SF2Br⁺ + F + 2e⁻ channel in electron ionization of gaseous SF3Br by B2GP-PLYP-D3(BJ)//ωB97X-D3(BJ) (remark: not checked against measurements) => minimum energy thermochemically required for the reaction at 0 K 11.65 eV